Calculated properties

Task: estimate the r2SCAN result for copper(II) tantalate in No. 136.
Answer: mass density 8.47 g cm⁻³, energy relative to the most stable decomposition products 43 meV atom⁻¹ and cohesive energy 6.63 eV atom⁻¹

Q: What does r2SCAN give for the (20-1) surface of Mn2Fe3 in C2/c (remark: on (20−1), next to Fe and Mn)?
A: The E_ads(dissociated NH3, adjacent fragments, r2SCAN) is -1.24 eV.

Q: What does r2SCAN give for a (110)-oriented titanium surface in No. 213?
A: The surface energy per unit area is 1.92 J/m².
As measured, Ti (phase not stated) has a mean surface energy of 1.69 J/m² (at melting point).

Q: What does DD-RSH-CAM, as a correction to r²SCAN+rVV10 give for the (110) surface of AgMgGaTe3 in C2221 (remark: about 0.4 eV more on a face of like energy)?
A: The ionisation energy (DD-RSH-CAM) is 5.49 eV and the electron affinity (EA) from the DD-RSH-CAM hybrid functional is 3.13 eV.

Task: estimate the r2SCAN result for a He interstitial in Sc3RhO6 (scandium rhodium oxide) in No. 148 (remark: in a cell of 20 atoms).
Answer: He–host binding energy for a single guest atom -1.10 eV and effective volume of one added helium atom 2.5 Å3

Task: estimate the HSE06 result for Tl2Zr3S6 (thallium zirconium sulfide) in No. 12.
Answer: computed electronic band gap 0.00 eV

Task: estimate the r2SCAN result for Na3BN2 in No. 14.
Answer: enthalpy of formation -0.66 eV atom⁻¹

Q: What does band alignment (HSE06, as a correction to r²SCAN+rVV10) give for the (100) surface plane of Sr2ScRuO6 (strontium scandium ruthenium oxide) in No. 12 (remark: from the mean of two faces 1.8 eV apart; about 0.6 eV less on a face of like energy)?
A: The lower of the HSE06 electron and hole injection barriers from InP is -0.18 eV.

Task: estimate the r2SCAN result for a Fe interstitial in inverse spinel zinc orthostannate in No. 74 (remark: with one Zn atom pushed out of its site, may include the filling of a band, with the framework broken).
Answer: Fe–host binding energy for a single guest atom -3.18 eV

Task: estimate the HSE06 result for calcium orthogermanate in No. 74.
Answer: computed lowest direct bandgap 4.95 eV

Q: What does r2SCAN give for LaRhIn2 in Cmcm?
A: The modulus of rigidity (G) is 29 GPa and the Young's modulus is 77 GPa.

Q: What does r2SCAN give for the (111) surface plane of TiWAl6 intermetallic in No. 123?
A: The surface energy per unit area is 1.73 J/m².

Q: What does RPBE give for the (110) surface plane of Nb5Sb4 (niobium antimonide) in No. 87?
A: The energy of hydrogen adsorption with the revised Perdew–Burke–Ernzerhof (RPBE) functional is 0.18 eV, the OH adsorption energy (RPBE) is -0.69 eV and the E_ads(H) − E_ads(OH) (RPBE) is 0.87 eV.

Task: estimate the r2SCAN result for Ba3GeO5 in No. 130.
Answer: hole polaron level depth (ε_pol − E_VBM) 1.34 eV, self-trapping energy for holes 0.56 eV and O-centered hole polaron level depth 1.34 eV

Task: estimate the r2SCAN result for Tl3TaSe2S2 in Fmm2.
Answer: V/N 30.4 Å^3/atom

Task: estimate the r2SCAN result for GaBiTeO6 in No. 150.
Answer: net magnetic moment μ 0.00 Bohr magnetons per atom

Q: What does r2SCAN give for Mn3FeCo4 intermetallic in No. 123?
A: The V/N is 11.5 Å^3/atom.

Task: estimate the r2SCAN result for Ti3Ta2C4 (titanium tantalum carbide) in No. 164.
Answer: enthalpy of formation -0.91 eV atom⁻¹

Q: What does r2SCAN give for LaHf2Ir2 intermetallic in No. 139?
A: The computed electronic band gap is 0.00 eV.

Task: estimate the the study of doping limits (r²SCAN+rVV10, against HSE06's band edges) result for arsenic trisulfide in No. 14.
Answer: n-type doping limit (E_CBM − EF) 0.37 eV and VBM-referenced Fermi energy at the hole-doping limit 0.07 eV

Task: estimate the r2SCAN result for K3Au3Tl2 intermetallic in No. 63.
Answer: mass density 7.67 g cm⁻³, energy relative to the most stable decomposition products 11 meV atom⁻¹, cohesive energy 2.41 eV atom⁻¹ and N(EF) 0.38 per eV per atom

Task: estimate the RPBE result for the (001) surface plane of Mn11Ge8 (manganese germanide) in No. 62.
Answer: energy of sulfur adsorption with the revised Perdew–Burke–Ernzerhof (RPBE) functional -1.70 eV

Q: What does r2SCAN give for Pd2Ag2Al in I4/mmm?
A: The net magnetic moment μ is 0.00 Bohr magnetons per atom.

Task: estimate the r²SCAN+rVV10 result for InSi6Te8 in No. 148.
Answer: V/N 29.9 Å^3/atom

Q: What does r²SCAN+rVV10 give for Rb2Te2 (rubidium telluride) in No. 189?
A: The incompressibility is 14 GPa.

Task: estimate the r2SCAN result for Sm2RhGe3 (samarium rhodium germanide) in No. 191 (elements: metals).
Answer: formation energy of the most stable exchange antisite pair 0.95 eV

Task: estimate the r²SCAN+rVV10 result for ErCu2ScTe4 in P2/m.
Answer: mass density 6.67 g cm⁻³ and energy relative to the most stable decomposition products 29 meV atom⁻¹

Task: estimate the r2SCAN result for MnFe2Ge3 (manganese iron germanide) in No. 65.
Answer: modulus of rigidity (G) 72 GPa and Young's modulus 176 GPa

Q: What does PBEsol give for the (111) surface plane of Hf6Ni8Be15 intermetallic in No. 225 (without spin polarization)?
A: The surface energy per unit area is 2.53 J/m².

Task: estimate the r²SCAN+rVV10 result for Sr2Bi2Se5 (strontium bismuth selenide) in No. 62.
Answer: V/N 29.3 Å^3/atom

Q: What does r²SCAN+rVV10 give for potassium niobate in No. 38 (face: (1 0 0))?
A: The (100) surface energy (lowest-energy termination) is 1.29 J/m².

Task: estimate the CCSD(T) on pairs of molecules (with Hartree-Fock, MP2 and D4 for the rest) result for N2O in Pnma.
Answer: lattice energy from coupled cluster with singles, doubles and perturbative triples 23.2 kJ/mol